{"formula": "wurtzite Al0.67Sc0.33N(0001) film sandwiched between two Pt(111) electrodes under short-circuit boundary conditions", "case": "8 cation planes thick, ordered alloy with zigzag chains of the rarer cation, fcc Pt strained to fit the film, abrupt single-domain model, polarized from bottom to top, with one added N atom in the layer of cation plane 2 from the bottom, one per 55 Å², neutral cell", "xc": "PBEsol on r2SCAN+rVV10 geometries", "remark": "not checked against measurements", "formation energy of the added N (relative to N2 at 0 K, uncorrected) [eV]": 2.46}
{"formula": "bare CoSi2(111), ending in a Si-Co-Si trilayer", "case": "ordered monolayer of the carboxylic acid C5H10O2 (R-COOH → RCOO* + ½ H2, R = butyl), 3.28 molecules per nm², 2 per cell", "xc": "rev-vdW-DF2", "remark": "this kind of calculation missed its lab check; such tilts were far too large", "mean tilt of the tails from the surface normal [degrees]": 64.5}
{"formula": "monoclinic ZrO2", "sg": "P21/c", "case": "N on O's site, on the O site with 3 Zr neighbours at a mean 2.09 Å, net spin 0 μB at charge +3 and 1 μB at charge +2, in a metastable form at charge +2", "xc": "DD-r2SCAN", "remark": "one charge is never the lowest (negative U); the spin is unsure; a lower electronic state was found; the carrier changes its orbital on the way; one vibration describes it poorly; from an extrapolated curve; such barriers missed their lab check, and real ones can be far lower", "classical capture barrier from the configuration-coordinate curves (electron capture at charge +3) [eV]": 0.00}
{"formula": "titanium mononitride (TiN)", "sg": "Fm-3m", "case": "random substitution of nitrogen by boron, 2.9 per 100 lattice sites, or 6% of the N sites", "xc": "r2SCAN on PBEsol geometries", "density of states at the Fermi level [states/(eV atom)]": 0.38}
{"formula": "bare W(110)", "case": "S atom (bonded to 4 W of the surface) of reacted SF4 (split into S (on W) and 4 × F (on W)), coverage 0.88 per nm²", "xc": "PBEsol ΔSCF on r2SCAN+rVV10 geometries", "remark": "its lab check passed, but had no case like this; other products may be lower", "core-level S 2p3/2 binding energy (from the Fermi level, calibrated to one measured line) [eV]": 162.06}
{"formula": "rutile (titania)", "case": "Os(Ti) center, charge +3, spin 1/2, about D2h symmetry, nucleus: O with 3 Ti at 1.85 to 2.00 Å, 4.61 Å from the atom with the most spin, mean of 4 alike", "xc": "r2SCAN on HSE06 geometries", "quadrupole coupling eQVzz/h of ¹⁷O [MHz]": 1.38, "net spin on the atom (in its Voronoi cell) [electrons]": 0.002}
{"formula": "a shorted capacitor of tetragonal (P4mm) KNbO3 (001) between Rh-ended RhAl(001) electrodes", "case": "16 cation planes thick, ending in NbO2 below and KO above, CsCl-type RhAl strained to fit the film, abrupt single-domain model, polarized toward the top interface, reached by spontaneous reversal from the opposite polarity, at the interface that the polarization points away from", "xc": "r2SCAN+rVV10", "remark": "not checked against measurements; the electrode is strained by up to 5.6%", "areal density of contacts from the film's O to the electrode's Rh [per nm²]": 12.7, "shortest length of contacts from the film's O to the electrode's Rh [Å]": 2.11, "mean length of contacts from the film's O to the electrode's Rh [Å]": 2.11, "areal density of contacts from the film's Nb to the electrode's Rh [per nm²]": 25.4, "shortest length of contacts from the film's Nb to the electrode's Rh [Å]": 2.95, "mean length of contacts from the film's Nb to the electrode's Rh [Å]": 2.95}
{"formula": "CsCl-type ruthenium aluminide", "case": "P(Ru) center", "xc": "DFT-PBEsol", "remark": "not checked against measurements", "relaxation volume [Å³]": 2.2, "slope of the formation energy with tensile biaxial strain in the (001) plane [meV/%]": -32, "slope of the formation energy with tensile strain under uniaxial stress along [100] [meV/%]": -11}
{"formula": "cubic Y2O3", "sg": "Ia-3", "case": "vacancy of Y, on the Y site with 6 O neighbours at a mean 2.28 Å, net spin 1 μB at charge -2 and 0 μB at charge -3", "xc": "DD-r2SCAN", "remark": "one charge is never the lowest (negative U); the host also self-traps holes; such barriers missed their lab check, and real ones can be far lower", "Marcus capture barrier (hole capture at charge -3) [eV]": 0.19}
{"formula": "the reaction EtCpH* → (EtCp)* + H* on Rh(100)", "case": "EtCpH: 1-ethylcyclopentadiene", "xc": "rev-vdW-DF2", "remark": "this method missed its lab check", "activation barrier from the adsorbed reactant [eV]": 0.13, "energy of the transition state relative to the gas-phase reactant [eV]": -2.54}
{"formula": "surface reaction SiH2I2(ads) → SiH2I(ads) + I(ads) on Co/Si-terminated CoSi(100) initially covered with CH2CHCH2 at 3.4 per nm²", "case": "1.17 nm² cell", "xc": "RPBE//rev-vdW-DF2", "remark": "not checked against measurements; the layer rearranges into a higher form than its reference, and a lower one may exist; it may split as it lands", "reaction energy (each species adsorbed separately) [eV]": -0.75}
{"formula": "the gas-phase ligand exchange SiH2(CH3)(N(CH3)2) + AlH3 → SiH3N(CH3)2 + AlH2(CH3)", "xc": "PW6B95-D3(BJ)//ωB97X-D3(BJ)", "remark": "not checked against measurements", "reaction enthalpy at 298 K [kJ/mol]": 1.2}
{"formula": "CH2CCH2O on Co(0001)", "xc": "optB88-vdW//rev-vdW-DF2", "remark": "the same calculation in rev-vdW-DF2 missed its lab check", "formation energy (against CH4(g), H2O(g) and H2(g)) [eV]": 3.19}
{"formula": "thermal ALD of Cu on Cu(111) from [Cu(iPr-amd)]2, then CH3CH2I, then H2", "case": "doses: 10 Pa for 2 s then 100 Pa for 10 s then 100 Pa for 10 s, with 5 s purges, iPr-amd: N,N'-diisopropylacetamidinate", "xc": "a mean-field microkinetic model on optB88-vdW//rev-vdW-DF2 (worse than guessing on published processes)", "remark": "this model missed its lab check; the precursor already loosens a ligand as it lands; the model has no sink for the precursor's carbon, so any that stays limits growth; unlimited, CVD-like growth from an endless supply of gas", "net Cu growth per cycle (100 °C) [atoms/nm²]": 15, "net Cu growth per cycle (200 °C) [atoms/nm²]": 440, "net Cu growth per cycle (300 °C) [atoms/nm²]": 8400}
{"formula": "bare monoclinic HfO2(-111)", "case": "surface Hf atom (bonded to 6 O, and to C of the adsorbate; 0.8 Å below the adsorbate-free surface's top heavy atom) beside intact adsorbed AlMe3, coverage 0.76 per nm²", "xc": "r2SCAN on r2SCAN+rVV10 geometries", "Bader charge of Hf (ground state) [e]": 2.63, "Bader charge of Hf (with the core hole, counting its charge) [e]": 2.73}
{"formula": "H3PO4 attack on a TaO(OH)2-OTaO(OH)2 cluster representing Ta2O5 with Ta–O bond rupture in aqueous medium", "case": "4 further explicit waters, etchant at 1 mol/L, a path on which the metal first binds the new group", "xc": "LC-ωPBE-D3(BJ)/SMD//B3LYP-D4", "remark": "this method missed its lab check; includes the metal's uptake of water; the metal may hold too few waters; forms with a further bridge, which can be much lower, were left out", "Gibbs energy of the third intermediate relative to the separated reactants (with the bond whole and a new group other than water on the metal, 25 °C) [kJ/mol]": -112.7, "Gibbs energy of the fourth transition state relative to the separated reactants (Ta-O breaks, 25 °C) [kJ/mol]": -69.2, "Gibbs energy of the product complex relative to the separated reactants (25 °C) [kJ/mol]": -100.2}
{"formula": "SiH3N(CH3)2 on Si-terminated Mo3Si(110) with 8.9 Cl atoms per nm² preadsorbed", "case": "1.35 nm² cell", "xc": "r2SCAN+rVV10//rev-vdW-DF2", "remark": "the same calculation in rev-vdW-DF2 missed its lab check on clean surfaces; it binds differently on the clean surface", "change in adsorption energy from the clean surface (positive if weaker) [eV]": 1.94}
{"formula": "silicon carbodiimide nitride (Si2CN4)", "sg": "Aea2", "case": "La(C) center", "xc": "DD-RSH-CAM", "distance from the La atom to its nearest neighbour, N (charge +3) [Å]": 2.31, "displacement of the La atom from the lattice site (charge +3) [Å]": 2.11, "distance from the La atom to its nearest neighbour, N (charge +1) [Å]": 2.24, "displacement of the La atom from the lattice site (charge +1) [Å]": 1.95, "distance from the La atom to its nearest neighbour, N (charge 0) [Å]": 2.02, "displacement of the La atom from the lattice site (charge 0) [Å]": 1.78}
{"formula": "reduced-density amorphous InGaZnO4 (ρ = 5.53 g cm⁻³)", "case": "In atom (with a share of the trapped electrons; neighbours O at 2.09, 2.10 and 2.18 Å; nearest metal In at 2.81 Å; 2.47 Å from the defect) at an O vacancy holding one H (charge -1; as H on metal; the missing O was bonded to 3 In and 1 Zn; nearest metals Zn at 2.1 Å, In at 2.3 Å, In at 2.5 Å, In at 2.5 Å and In at 2.8 Å)", "xc": "LAK on r2SCAN geometries", "remark": "such values missed their lab check, which had only other elements; a learned potential made the glass; it may ionize in a larger cell; metals trap two of the electrons, and in HSE06 such forms are almost never as stable as charge +1", "quadrupole coupling C_Q of ¹¹⁵In [MHz]": 290, "field-gradient asymmetry η": 0.52}
{"formula": "(101)-oriented alpha-cristobalite SiO2 with 4.9 Q3 Si-OH surface sites per nm²", "case": "band of the Si-O stretch of OH bonded to Si (mixed with the motion of the slab's own bonds; one mode per cell) at the reacting site after the step O-HfCl3* + H2 → O-HfHCl2* + HCl (earlier: HfCl4 binds at O-H and loses Cl as HCl), 1.6 nm² cell", "xc": "HSE06-D3(BJ)", "remark": "the product may have lower forms", "mean length of the stretching bonds [Å]": 1.629}
{"formula": "a CuInP2S6-type monolayer of AgBiP2Se6", "case": "in a form with no polar shift, on the polar form's lattice", "xc": "DFT-PBEsol", "remark": "not checked against measurements", "energy relative to the polar form [meV per 10-atom cell]": 42.31}
{"formula": "gallium(III) arsenide (GaAs)", "case": "V(As)–Zn(Ga) center, net spin 1 μB at charge +1 and 0 μB at charge 0, in a metastable form at charge 0", "xc": "DD-r2SCAN + one-dimensional multiphonon theory with HSE06 coupling", "remark": "one charge is never the lowest (negative U); one vibration describes it poorly; such values missed their lab check badly, and real capture can be far faster", "direct multiphonon capture cross-section at 300 K (hole capture at charge 0) [cm²]": 4.6e-17}
{"formula": "3C-SiC", "sg": "F-43m", "case": "Fe on C's site, charge +3, 3 unpaired electrons, Fe relaxed off the site, like an interstitial beside a vacancy, no free-carrier scattering", "xc": "PBEsol (partly with r2SCAN force constants) + T-matrix and Boltzmann transport", "remark": "the same calculation in r2SCAN missed its lab check on dopants that give free carriers; the defect's scattering is probably a little low; leaves out scattering by the defect's spin or reorientation; may not be converged in the phonon mesh; rough, as it's largely extrapolated to long waves; from a small supercell, whose images affect the defect strongly", "lattice thermal conductivity at 300 K (1e21 defects/cm³) [W/(m K)]": 60.2}
{"formula": "β-Si3N4(0001) terminated with 6.0 NH2 and 6.0 NH groups per nm²", "case": "reaction N-H* + N-Ti(OiPr)3* → (N)2Ti(OiPr)2* + iPrOH (later ligand exchange; following N-H* + Ti(OiPr)4 → N-Ti(OiPr)3* + iPrOH; the grafted Ti is bonded to one NH of the surface), 1.50 nm² cell", "xc": "r2SCAN+rVV10", "remark": "this method missed its lab check on barriers; may be largely strain", "activation barrier [eV]": 1.09, "reverse barrier (from the adsorbed products) [eV]": 0.22, "overall barrier (largest rise from any state to a later one, desorption included) [eV]": 1.53}
{"formula": "indium(III) antimonide (InSb)", "case": "vanadium incorporated on the In sublattice", "xc": "r2SCAN+rVV10", "distance from the V atom to its nearest neighbour, Sb (charge 0) [Å]": 2.70, "displacement of the V atom from the lattice site (charge 0) [Å]": 0.12}
{"formula": "bare, distorted (100) surface of cubic TaN", "case": "O atom (bonded to C, and to Ta of the surface; one of 2 alike) of intact adsorbed CO2, coverage 0.65 per nm²", "xc": "RPBE ΔSCF on r2SCAN+rVV10 geometries", "remark": "not checked against measurements; the thin slab distorts; the surface is metastable, as it has a lower form; the slab is probably too thin, so it may be 0.4 eV off; a bond of the surface opens", "core-level O 1s binding-energy shift (relative to O bonded to C in gaseous CO2, after adding the adsorbate-free surface's work function) [eV]": -6.95}
{"formula": "(2×1)-reconstructed Si(001) slab with the remaining surface sites capped by H atoms", "case": "reaction GeCl3* + H* → GeCl2* + HCl(g) (elimination from an adsorbed fragment; the group's Cl leaves with the other site's H) at the two atoms of one dimer (Si-GeCl3 and Si-H), 2.36 nm² cell", "xc": "HSE06-D3(BJ)//r2SCAN+rVV10", "remark": "not checked against measurements; the path ends above the lowest product, and the step's own rise may be far lower; the path's product lies well above the lowest; the saddle may be that of another motion", "overall barrier (largest rise from any state to a later one, desorption included) [eV]": 3.09}
{"formula": "wurtzite AlN", "sg": "P63mc", "case": "Zr on Al's site next to a vacancy of N, charge -1, spin 1/2, about Cs symmetry, nucleus: Al with 4 N at 1.87 to 1.90 Å, 5.3 Å from the atom with the most spin, mean of 2 alike", "xc": "DD-PBE0 on HSE06 geometries", "remark": "the sign means little, as η is near 1", "quadrupole coupling eQVzz/h of ²⁷Al [MHz]": 2.13}
{"formula": "GaAl7N8", "sg": "Cm", "case": "Ce on Al's site, an ordered alloy, on the 4b site with 4 N neighbours at a mean 1.89 Å, with the pure elements as reservoirs", "xc": "r2SCAN with HSE06 band edges", "remark": "not converged with the cell's size; not checked against measurements", "formation energy with Fermi level in mid gap [eV]": 2.72, "most stable charge with Fermi level in mid gap [e]": 1}
{"formula": "the reaction SiF2* → SiF* + F* on Ir(100)", "xc": "rev-vdW-DF2", "remark": "not checked against measurements", "reaction energy (each species adsorbed separately) [eV]": 0.30}
{"formula": "interstitial O near the interface of amorphous HfO2 on amorphous InGa3Zn2O8", "case": "0.7 Å into the amorphous HfO2 from interface 1, bonded to 1 O at charge +2, bonded to 2 Hf + 2 Zn at charge -2", "xc": "HISS", "remark": "one site in one model; not converged with the cell's size; its depth differs with its charge; the same calculation in HSE06 missed its lab check", "transition level above valence band of amorphous InGa3Zn2O8 (+2/+1) [eV]": 1.85}
{"formula": "amorphous phase of In-Ga-Zn-O with 2:3:1 cation stoichiometry", "case": "Ga atom (bonded to 4 O; 3.50 Å from the defect) at an O vacancy holding two H (charge +2; as one H on metal and a hydroxyl; the missing O was bonded to 1 In and 2 Ga; nearest metals Ga at 1.9 Å, In at 2.1 Å, Ga at 2.5 Å, In at 3.1 Å and Ga at 3.5 Å)", "xc": "DFT (r2SCAN)", "remark": "not checked against measurements; a learned potential made the glass; without the cell's charged background, about 0.2 eV higher per unit of positive charge; with the core hole its sign may differ", "initial-state Ga 1s binding-energy shift (relative to its element's mean in the defect-free film) [eV]": -0.08, "initial-state Ga 1s binding-energy shift (relative to the same atom without the defect) [eV]": 0.02}